When an N atom (in C12H29N3Ta; bonded to 2 C and Ta, and to Zr of the surface) of the adsorbed product of the step O-H* + Ta(NtBu)(NEt2)3 → O-Ta(NtBu)(NEt2)2* + HNEt2 on hydroxylated monoclinic ZrO2(001) surface (7.5 bridging OH/nm²) (coverage = 0.93/nm2) is calculated with r2SCAN ΔSCF on r2SCAN+rVV10 geometries (remark: its lab check passed, but had no case like this; the product may have lower forms), the BE(N 1s) relative to E_vac of the surface prior to adsorption (single-line experimental calibration) is 402.51 eV.

We ran HSE06-D3(BJ)//r2SCAN+rVV10 on the etch step *YF3 + *O + HF(g) + HF(g) → *YF3-F + *O-H + HF(g) (HF splitting its H-F bond over YF3 and O, with a second HF as the proton's relay) on fluorinated bixbyite Y2O3(111), with 9.3 F per nm² (1.94 nm² cell) (remark: one edge is a state of the slab's back; the surface has many forms, and lower ones may exist) and found that its calculated band gap of the thin slab before the reaction step, including surface states is 4.44 eV, its energy of the highest occupied state of the initial slab, referenced to vacuum is -6.30 eV, its slab LUMO energy vs. vacuum before the reaction step is -1.87 eV, its calculated band gap Eg of the thin slab after reaction (surface states included, any gas-phase product removed) is 4.45 eV, its E_HOMO of the reacted slab (E_vac = 0, any gas product removed) is -6.48 eV and its lowest unoccupied energy level of the slab relative to vacuum after the reaction step and removal of any gaseous product is -2.03 eV.

When the reaction Ru(C6H6)(chd)* → Ru(cyclo[CCHCHCHCHCH])(chd)* + H* on Ru(10-11) (chd: 1,3-cyclohexadiene) is calculated with harmonic transition-state theory on rev-vdW-DF2 (remark: this method missed its lab check on barriers; an adsorbate's ring lies on the surface, and has nearly left its metal), the lg(k_rev/s⁻¹) at 300 °C, site-normalised, unit coverages is -18.3.

We ran RPBE on GaSb (F-43m) ((001)[110] shear loading, all other σij = 0) (remark: the same calculation in r2SCAN missed its lab check) and found that its ideal shear strength τ_max (first peak of true stress vs. strain) is 6.24 GPa.

We ran HSE06 on N on O's site next to N on O's site in HfSiO4 (I41/amd) (charge -1, spin 1/2, about C1 symmetry, nucleus: O with 1 Si at 1.63 Å and 2 Hf at 2.12 to 2.25 Å, 2.81 Å from the atom with the most spin) (remark: this charge is never the stable one) and found that its ¹⁷O HFC principal value Aii (lowest in magnitude) is -0.66 MHz, its oxygen-17 hyperfine interaction tensor eigenvalue with the middle absolute value is -0.78 MHz, its ¹⁷O HFC principal value Aii (greatest in magnitude) is -9.11 MHz and its core correction A1c to the ¹⁷O Fermi-contact hyperfine coupling is 2.05 MHz.

We ran rev-vdW-DF2 on an ordered monolayer of the amine C6H7N (R-NH2 → RNH2*, R = phenyl) on adsorbate-free GaN(10-10) (packing density 4.06 molecules/nm², 2 per supercell) (remark: this kind of calculation missed its lab check; such changes were mostly too negative; protons moved, so the layer isn't quite the equation's product) and found that its Φ_coated − Φ_uncoated (step in E_vac at zero band bending) is -0.77 eV.

When the reaction GaCl3(g) + H* → GaCl2* + HCl(g) (exchange with a surface group; the molecule's Cl atom bonds to the surface group's H atom, and the rest of the molecule stays on the surface) at a surface P atom on InP(001)-(2×2), H-covered (a single H on every dimer, surface cell of 1.39 nm²) is calculated with rev-vdW-DF2//r2SCAN+rVV10 (remark: not checked against measurements), the E_ads before reaction (negative = bound) is -1.68 eV, the energy of the separated products relative to the separated reactants is 0.25 eV, the reaction energy from separated reactants to adsorbed products, before desorption is -0.09 eV and the product desorption energy is 0.34 eV.

We ran PBE0-D3(BJ)//ωB97X-D3(BJ) on the bimolecular gas-phase exchange BBr3 + BCl3 → BBr2Cl + BBrCl2 (remark: not checked against measurements) and found that its reaction enthalpy ΔHr (298 K) is 0.5 kJ mol⁻¹.

We ran r2SCAN ΔSCF on an O atom (neighbours Ga at 1.86 Å (which has 4 O), Ga at 1.90 Å (5 O), Ga at 1.90 Å (5 O)) in amorphous In-Ga oxide (In:Ga = 1:5) (defect-free, quenched sample 6) (remark: not checked against measurements; a learned potential made the glass) and found that its O 1s XPS binding energy shift vs. the mean over O atoms in the defect-free film is 0.05 eV.

When Li on Ga's site next to interstitial Li in β-Ga2O3 (C2/m) (charge 0, spin 1/2, on the Ga site with 4 O at a mean 1.84 Å, about C1 symmetry, nucleus: Ga with 6 O at 1.93 to 2.06 Å, 2.0 Å from the atom with the most spin) is calculated with HSE06 (remark: a lower, rearranged state exists), the nuclear quadrupole coupling constant (NQCC) of gallium-69 is 11.6 MHz, the EFG asymmetry parameter η is 0.22, the net unpaired spin inside the atomic Voronoi polyhedron is -0.006 electrons, the integrated s spin density inside the atomic PAW sphere is -0.004 electrons, the Np↑ − Np↓ in the atom's PAW sphere is -0.006 electrons and the d-projected spin magnetization within the atom's PAW sphere is 0.001 electrons.

We ran r2SCAN on an O atom (bonded to 3 Ga; 3.77 Å from the defect) at an O vacancy holding one H (charge +1; as H on metal; the missing O was bonded to 2 Ga and 1 Zn; nearest metals Ga at 2.0 Å, Ga at 2.0 Å, Zn at 2.6 Å, Ga at 3.1 Å and Ga at 3.3 Å) in amorphous Ga-Zn-O with Ga:Zn = 5:1 (remark: such values missed their lab check; a learned potential made the glass) and found that its C_Q (e²qQ/h) of ¹⁷O is 5.52 MHz and its EFG asymmetry parameter η is 0.23.

We ran rev-vdW-DF2 on the band of the O-H stretch of hydrogen-bonded OH bonded to Ga and Hf (one mode per cell) at the reacting site after the step O-HfCl3* + H2O → O-HfCl2(OH)* + HCl (earlier: HfCl4 binds at O-H and loses Cl as HCl) on amorphous InGaZnO4 with a surface OH density of 6.9 nm⁻² (supercell cross-section 1.2 nm²) (remark: such values missed their lab check in r2SCAN+rVV10; one small patch, and a learned potential made the glass; other bonds also changed, which the equation doesn't show; the product may have lower forms) and found that its harmonic vibrational wavenumber ν̃ is 3407 cm^-1.

We ran r2SCAN on an O atom (bonded to 2 In and 2 Zn; 3.73 Å from the defect) at an O vacancy holding one H (charge -1; as H on metal; the missing O was bonded to 4 In; nearest metals In at 2.0 Å, In at 2.2 Å, In at 2.3 Å, In at 2.4 Å and Zn at 3.3 Å) in amorphous In-Zn oxide (In:Zn = 5:1) (remark: such values missed their lab check; a learned potential made the glass; it may ionize in a larger cell; metals trap two of the electrons, and in HSE06 such forms are almost never as stable as charge +1) and found that its C_Q (e²qQ/h) of ¹⁷O is -1.55 MHz and its EFG asymmetry parameter η is 0.25.

We ran r2SCAN on r2SCAN+rVV10 geometries on a surface O atom (bonded to Si, and to Sb of the adsorbate; 0.4 Å below the adsorbate-free surface's top heavy atom) beside the adsorbed product of the step O-Sb(OEt)2* + H → O-Sb(OEt)(OCHMe)* + H2 (earlier: Sb(OEt)3 binds at O-H and loses OEt as EtOH) on silanol-terminated SiO2 (α-cristobalite, (101) face) with 4.9 single ≡Si–OH sites per nm² (coverage = 0.61/nm2) (remark: the product may have lower forms; less sure, as electrons probably drifted into a level that the hole pulls down) and found that its O Bader charge (core-hole state, incl. hole charge) is -0.85 e.

When thermal-mode ALD Mo on Mo(110) (precursor: MoO2Br2, co-reactant: (CH3)2NNH2) (doses: 10 Pa for 2 s then 100 Pa for 10 s, with 5 s purges) is calculated with a mean-field microkinetic model on optB88-vdW//rev-vdW-DF2 (worse than guessing on published processes) (remark: this model missed its lab check; saturation is unsure, as dense layers rebuild the surface; no growth of Mo, with solid C favoured; that may be false, as this functional puts deposition too far uphill), the net per-cycle Mo growth at 200 °C is 0.00 atoms/nm².

We ran HSE06+rVV10 on r2SCAN+rVV10 geometries on single V atom on free-standing ML 1T-PtS2 with a top-bottom S vacancy pair at the shortest possible separation (adsorption site, 46-atom periodic sheet) and found that its HOMO energy referenced to vacuum at the atom-bearing face is -6.20 eV and its LUMO energy relative to the vacuum level on the atom's side is -4.73 eV.